F atom loss from gaseous SbFBr to form SbBr by CCSD(T)//ωB97X-D3(BJ) (remark: not checked against measurements) -> bond dissociation energy at 0 K 4.31 eV
gaseous Co(O)H2, name: dihydridooxocobalt by B2GP-PLYP-D3(BJ)//ωB97X-D3(BJ) (remark: not checked against measurements; spin-contaminated; a species has a lower, rearranged form; a ground state's spin is unsure; the neutral has a lower form) -> adiabatic electron affinity 2.73 eV
germanium (Fd-3m), perfect dislocation of 60° character, Burgers vector 1/2⟨110⟩, line along ⟨110⟩, glide plane (111), core structure: shuffle set, reconstructed, split or spread over 6 Å, dipole array with cores 18 Å apart by r²SCAN (remark: the same calculation in HSE06 missed its lab check; the cell has little or no gap, so it may not be converged) -> highest filled level above the bulk valence band (with a bulk gap of 0.34 eV) 0.04 eV, lowest empty level above the bulk valence band (with a bulk gap of 0.34 eV) 0.07 eV
gas-phase DEA reaction GeF3 + e⁻ → GeF2 + F⁻ by ωB97M-V//ωB97X-D3(BJ) (remark: not checked against measurements) -> thermochemical threshold energy at 0 K -0.57 eV
polar Pca2₁ HfO2 containing Sr on 3.12% of cation sites together with compensating O-site vacancies on 1.56% of O sites, epitaxially strained to the (111) plane of the polar phase at +1% biaxial strain, in its own lowest-energy orientation, single Hf31SrO63 SQS by r²SCAN+rVV10 (remark: not checked against measurements) -> energy relative to the polar Pca21 film 0.0 meV per formula unit
reduced-density amorphous InGaZnO4 (ρ = 5.24 g cm⁻³), In atom (with a share of the trapped electrons; neighbours O at 2.06, 2.10, 2.24 and 2.60 Å; nearest metal In at 2.78 Å; 4.71 Å from the defect) at interstitial H (charge -1; as a hydroxyl; nearest metals Zn at 2.3 Å, Zn at 2.6 Å, In at 2.9 Å, In at 3.0 Å and In at 3.3 Å) by r²SCAN (remark: a learned potential made the glass; metals trap two of the electrons, and in HSE06 such forms are almost never as stable as charge +1) -> gain of s electrons in the atom's sphere (relative to the same atom without the defect) 0.10
first intermediate in the aqueous cleavage of the Si-O bond of SiF3-OB(OH)2 (a cluster model of borosilicate glass) by water (helped by H3PO4), 3 further explicit waters, etchant at 1 mol/L, associative path; at this point: adduct by ωB97M-V/SMD//B3LYP-D4 -> Si-O Wiberg bond order (bond to the leaving group) 0.66, intrinsic atomic orbital charge on the central Si 2.05 e, intrinsic atomic orbital charge on the leaving O -0.87 e
methyl-terminated amorphous SiO2 with residual OH (2.8 Si-CH3 and 1.4 OH per nm²), a model of SiOCH, reaction O-[C5H15N2Si]* + Ru(EtCp)2 → O-Ru(EtCp)* + [C5H15N2Si]EtCp (Ru(EtCp)2 = bis(ethylcyclopentadienyl)ruthenium) at a full inhibitor layer of tris(dimethylamino)(methyl)silane (bound by SiMe(NMe2)3 + H* → SiC5H15N2* + C2H7N; 0.7 per nm²), 1.45 nm² supercell, gas pressure 10 Pa by transition-state theory on rev-vdW-DF2//r²SCAN+rVV10 (remark: not checked against measurements; from a constrained structure, not a true saddle; one patch of a glass that a learned potential made; the final products' energy is unknown; the slab may have a lower form; with estimated vibrations) -> log10 of the net rate per site in s⁻¹, ignoring competing reactions (150 °C) -43.5, log10 of the net rate per site in s⁻¹, ignoring competing reactions (250 °C) -35.4, log10 of the net rate per site in s⁻¹, ignoring competing reactions (350 °C) -29.9
amorphous In-Ga-Zn oxide (In:Ga:Zn = 5:1:3), O atom (bonded to 3 In and 1 Ga at 1.86 to 2.39 Å), defect-free, quenched sample 2 by r²SCAN with semicore states (remark: such values missed their lab check; a learned potential made the glass; the sign means little, as η is near 1) -> quadrupole coupling C_Q of ¹⁷O -1.76 MHz
gas-phase dissociation HfCpF → HfCp + F by ωB97M-V//ωB97X-D3(BJ) (remark: not checked against measurements; spin-contaminated) -> bond dissociation energy at 0 K 6.93 eV
subsurface hydrogen occupying an interstitial position in Cu(100), 1.7 H/nm², most stable site at a depth of 2.15–4.3 Å by RPBE on rescaled rev-vdW-DF2 geometries (remark: the same calculation in rev-vdW-DF2 missed its lab check on pure metals) -> absorption energy (H taken from gaseous ½ H2, negative if exothermic) 0.54 eV, energy relative to H on the surface 0.49 eV
gaseous PFCl2, name: dichlorofluorophosphine by B2GP-PLYP-D3(BJ)//ωB97X-D3(BJ) -> vertical ionization energy 10.77 eV
baddeleyite-type hafnium(IV) oxide, S incorporated on the O sublattice, O site in a shell of 3 Hf, mean radius 2.08 Å, charge states +4 and +3 with net moments of 0 μB and 1 μB respectively, the +3 state being metastable by DD-r²SCAN (remark: it has rearranged away from the named sites; the same atoms are lower as another defect; a lower electronic state was found; one charge is never the lowest (negative U); such values missed their lab check) -> relaxation energy (charge +4, from the geometry of charge +3) 2.76 eV, Huang Rhys factor (charge +4, from the geometry of charge +3) 45, effective phonon energy (charge +4, along the +4/+3 configuration coordinate) 60 meV, relaxation energy (charge +3, from the geometry of charge +4) 1.96 eV, Huang Rhys factor (charge +3, from the geometry of charge +4) 82, effective phonon energy (charge +3, along the +4/+3 configuration coordinate) 21 meV
4H-SiC(0001), with one H on each top Si atom, reaction Si-H* + SiMe3(NMe2) → Si-SiMe3* + HNMe2 (ligand exchange on a hydrogen-ended surface), 0.98 nm² surface cell by rev-vdW-DF2//r²SCAN+rVV10 (remark: not checked against measurements; on the hexagonally stacked one of this polytype's two terraces) -> adsorption energy before reaction (negative if bound) -0.41 eV, reaction energy (from the separated reactants to the separated products) 0.76 eV, reaction energy (from the separated reactants to the adsorbed products, before desorption) 0.47 eV, desorption energy of the gaseous product 0.29 eV
H at an interstitial site in amorphous Ga-Zn oxide (Ga:Zn = 1:2 at. ratio), sample average by HISS + transition-state theory with r²SCAN prefactors (remark: a learned potential made the glass; the activation energy is too high, to judge by measurements) -> log10 of the defect's diffusivity in cm²/s (charge +1, at 100 °C) -21.2, log10 of the defect's diffusivity in cm²/s (charge +1, at 200 °C) -17.0, log10 of the defect's diffusivity in cm²/s (charge +1, at 300 °C) -14.2, log10 of the defect's diffusivity in cm²/s (charge +1, at 400 °C) -12.3
monoclinic zirconium(IV) oxide, Te incorporated on the O sublattice, O site in a shell of 4 Zr, mean radius 2.21 Å, charge states +3 and +2 with net moments of 1 μB and 0 μB respectively, the +2 state being metastable by r²SCAN (remark: it has rearranged away from the named sites; one charge is never the lowest (negative U); such energies were too low in their lab check) -> vertical emission energy if radiative (electron capture at charge +3) 1.21 eV, vertical photoionization energy (electron release from charge +2) 3.47 eV
adsorbed Ni(CO)4 on NiAl(110) (mixed Al/Ni termination, 22.4 Ni/nm² preadsorbed), surface cell area 0.94 nm² by RPBE//rev-vdW-DF2 (remark: the same calculation in rev-vdW-DF2 missed its lab check on clean surfaces; the surface itself rearranges; an adsorbed state may be short-lived; it may split as it lands) -> adsorption energy (negative if bound) -1.51 eV
MgCp2 adsorbed on fluorinated α-Al2O3(0001), with 15.3 bridging F per nm², coverage 0.73 per nm², intact by ωB97M-V//r²SCAN+rVV10 (remark: not checked against measurements) -> adsorption energy (negative if bound) -0.45 eV
AlMe2(OiPr) adsorbed on Si(100)-(2×1), with one Cl on each dimer atom, coverage 0.85 per nm², reacted: split into AlC4H10OCl (with Cl from the surface, unbound) and CH3 (on Si), 1 Al-C bond opened by r²SCAN+rVV10 (remark: not checked against measurements; counts from the monomer, though the vapour can be largely dimers; other products may be lower) -> reactive adsorption energy from the gas (negative if exothermic) -1.47 eV
amorphous Si3N4 with 4.3 NH2 and 4.3 NH per nm², C atom (bonded to H, 2 C and Zr; one of 5 alike) of intact adsorbed ZrCp(NMe2)3, coverage 0.86 per nm² by HSE06 ΔSCF on r²SCAN+rVV10 geometries (remark: not checked against measurements; one small patch, and a learned potential made the glass; the surface is metastable, as it has a lower form; partly dissociated, with a bond stretched by over 18%; a bond of the surface opens) -> core-level C 1s binding-energy shift (relative to C bonded to H, 2 C and Zr in gaseous ZrCp(NMe2)3) -0.32 eV
F dopant at the O site of amorphous In-Zn-O with cation ratio In:Zn = 1:3, fourfold O site in the pristine host, with Zn at 2.02 Å and In at 2.11, 2.11 and 2.45 Å by HSE06 (relaxed in HSE06) (remark: a learned potential made the glass; not checked against measurements; one site in one model) -> reaction energy of filling the O vacancy (negative if favourable) (from ½F2, charge 0 when empty and +1 when filled, Fermi level at the conduction band minimum) -4.59 eV, reaction energy of filling the O vacancy (negative if favourable) (from ½F2, charge +2 when empty and +1 when filled, Fermi level at the conduction band minimum) -3.73 eV
the gas-phase reaction [Bi(OH)3]2 → 2 Bi(OH)3 by ωB97M(2)//PBE0-D3(BJ) (remark: not checked against measurements) -> dissociation enthalpy at 298 K 88.7 kJ/mol
gas-phase dissociation InMe2(NEt2)⁺ → InMe(NEt2)⁺ + CH3 by ωB97M-V//ωB97X-D3(BJ) (remark: not checked against measurements) -> dissociation energy at 0 K 1.68 eV
clean NiSi(010) surface (indexed in Pnma with b as the shortest axis), C atom (in C2H6Al; bonded to 2 H and Al, and to Si of the surface) of reacted AlMe3 (split into C2H6Al (on Ni and Si) and CH3 (on Si)), adsorbed at an areal density of 0.89/nm² by PBEsol ΔSCF on r²SCAN+rVV10 geometries (remark: not checked against measurements; the thin slab distorts; the surface is metastable, as it has a lower form; other products may be lower) -> core-level C 1s binding-energy shift (relative to C bonded to 3 H and Al in gaseous AlMe3, after adding the adsorbate-free surface's work function) -2.24 eV
clean Ru(0001) surface, reaction Hf(NMe2)4 → Hf(NMe2)3* + NMe2* (Hf(NMe2)4 = tetrakis(dimethylamido)hafnium) at a full inhibitor layer of 1,3-dimethylimidazol-2-ylidene (bound by IMe → C5H7N2* + ½ H2; 3.8 per nm²), 1.57 nm² supercell, gas pressure 10 Pa by transition-state theory on optB88-vdW//r²SCAN+rVV10 (remark: not checked against measurements; from a constrained structure, not a true saddle; the final products' energy is unknown; with estimated vibrations) -> log10 of the net rate per site in s⁻¹, ignoring competing reactions (150 °C) -83.8, log10 of the net rate per site in s⁻¹, ignoring competing reactions (250 °C) -69.1, log10 of the net rate per site in s⁻¹, ignoring competing reactions (350 °C) -59.1
atomic oxygen (one atom) on free-standing perfect graphene, TS geometry for crossing the membrane by r²SCAN+rVV10 (remark: bonds of the sheet break open) -> distance from the sheet's mid-plane 0.00 Å, Bader charge of O -1.38 e, magnetic moment in the PAW sphere of O 0.00 μB, shortest distance from the guest O to the sheet's C 1.25 Å, largest displacement of an atom of the sheet 0.73 Å, deformation energy of the sheet 7.97 eV
an isolated pair of neutral Cr and Mn atoms, lowest electronic state found, relative to the separate atoms by scalar-relativistic Hartree-Fock (remark: not checked against measurements) -> interaction energy (0.5 Å apart) 1069.5 eV, interaction energy (0.6 Å apart) 536.1 eV, interaction energy (0.7 Å apart) 285.0 eV, interaction energy (0.8 Å apart) 162.2 eV, interaction energy (0.9 Å apart) 98.16 eV, interaction energy (1 Å apart) 62.37 eV
polar Pca2₁ Hf0.5Zr0.5O2 containing Ca on 3.12% of cation sites together with compensating O-site vacancies on 1.56% of O sites, (111) layer under equibiaxial strain of 0%, one Zr16Hf15CaO63 special quasi-random cell, domain-wall-free switching with interchange of spacer and polar sublayers by PBEsol (remark: the same calculation in r2SCAN+rVV10 missed its lab check; real films switch at far lower fields) -> intrinsic coercive field from the path's steepest slope (forward) 10.2 MV/cm, intrinsic coercive field from the path's steepest slope (backward) 9.9 MV/cm
hydrogenated amorphous silicon carbonitride (SiCN:H) with 39% H (modelled as Si36N22C28H54), reaction Si-H + H2 → Si-H + H2 of one molecule with one Si-H bond, at one 1.48 Å bond picked for a low transition state, with the attacked Si bonded to 1 H and 3 C, and the leaving H to 1 Si by r²SCAN+rVV10 (remark: this method missed its lab check on reaction energies; the glass is a bond-switching model; an exchange, so it measures only a rearrangement of the glass) -> free energy of reaction (each gas at 1 bar, with the by-product removed to the gas, 25 °C) 0.00 eV, free energy of reaction (each gas at 1 bar, with the by-product removed to the gas, 400 °C) 0.00 eV, free energy of reaction (each gas at 1 bar, with the by-product removed to the gas, 900 °C) 0.00 eV
clean Si(001)-2×1, with one P atom just under the site, reaction Si2H6(g) → Si2H5* + H* (dissociative adsorption) at the two atoms of one dimer (bare Si and bare Si), 2.36 nm² cell by RPBE//r²SCAN+rVV10 (remark: not checked against measurements) -> adsorption energy before reaction (negative if bound) 0.12 eV, reaction energy (from the separated reactants to the product) -1.71 eV
LuPtIn (P-62m), at the r2SCAN equilibrium geometry by r²SCAN -> ballistic conductance per area (across the (0001) plane) 0.634 ×10¹⁵ S/m², ballistic conductance per area (across the (10-10) plane) 0.368 ×10¹⁵ S/m², ballistic conductance per area (across the (11-20) plane) 0.376 ×10¹⁵ S/m², ballistic conductance per area (across the (10-11) plane) 0.622 ×10¹⁵ S/m²
gas-phase reaction Ge(NMe2)3(OH) → Ge(NMe2)3 + OH by ωB97M(2)//PBE0-D3(BJ) (remark: not checked against measurements) -> bond dissociation enthalpy at 298 K 435.3 kJ/mol